DFT results

KIBr (C2/m) / DFT-r2SCAN / maximum zone-centre vibrational frequency of the computational cell: 178.4 1/cm